Task: estimate the r2SCAN result for Ho5Co2Bi (I4/mcm, No. 140).
Answer: largest spin moment within a sphere without 4f moments 1.08 μB and best other order less best altermagnet -14 meV per magnetic atom

Q: What does r2SCAN give for DyCr6Ge6 (Amm2, No. 38)?
A: The largest spin moment within a sphere without 4f moments is 2.82 μB.

Task: estimate the r2SCAN result for Ba2SmReO6 (Fm-3m, No. 225).
Answer: largest spin moment within a sphere without 4f moments 0.85 μB

Q: What does r2SCAN give for Nd3MnGaS7 (P6_3, No. 173)?
A: The largest spin moment within a sphere without 4f moments is 4.22 μB, the mean spin splitting in the top 1 eV of filled states is 0.018 eV, the mean spin splitting in the bottom 1 eV of empty states is 0.019 eV and the best other order less best altermagnet is 0.1 meV per magnetic atom.

Q: What does r2SCAN give for TbFe6Ge6 (Cmcm, No. 63)?
A: The largest spin moment within a sphere without 4f moments is 2.56 μB and the best other order less best altermagnet is -74 meV per magnetic atom.

Task: estimate the r2SCAN result for NdMn4Al8 (I4/mmm).
Answer: largest spin moment within a sphere without 4f moments 2.86 μB and best other order less best altermagnet -58 meV per magnetic atom

Task: estimate the r2SCAN result for Ba2HoCu4O8 (Cmmm).
Answer: largest spin moment within a sphere without 4f moments 0.47 μB

Q: What does r2SCAN give for ErMn6Ge6 (P6/mmm, No. 191)?
A: The largest spin moment within a sphere without 4f moments is 2.44 μB and the best other order less best altermagnet is -178 meV per magnetic atom.

Task: estimate the r2SCAN result for Nd3MnAlS7 (P6_3, No. 173).
Answer: largest spin moment within a sphere without 4f moments 4.22 μB, mean spin splitting in the top 1 eV of filled states 0.018 eV, mean spin splitting in the bottom 1 eV of empty states 0.018 eV and best other order less best altermagnet 0.0 meV per magnetic atom

Q: What does r2SCAN+U give for Dy2Cu(SO4)2(TeO3)2 (P-1, No. 2)?
A: The largest spin moment within a sphere without 4f moments is 0.72 μB.

Q: What does r2SCAN+U give for PrCrTeO6 (P-31c, No. 163)?
A: The largest spin moment within a sphere without 4f moments is 2.43 μB.

Q: What does r2SCAN give for Ho3CrB7 (Cmcm, No. 63)?
A: The largest spin moment within a sphere without 4f moments is 1.57 μB.

Q: What does r2SCAN+U give for NaSmCoWO6 (P2_1, No. 4)?
A: The largest spin moment within a sphere without 4f moments is 2.61 μB and the best other order less best altermagnet is -3.1 meV per magnetic atom.